Computed values

| formula | symmetry | system | functional | lattice constant a [Å] | lattice constant c [Å] | mean distance from the doped site to its 3 nearest neighbours [Å] | change in volume per atom [%] |
|---|---|---|---|---|---|---|---|
| Ge3Si3N8 | P-6 | O-on-N substitution (next to 3 Ge), 1 out of 16 | PBE | 7.954 | 3.019 | 1.945 | 1.878 |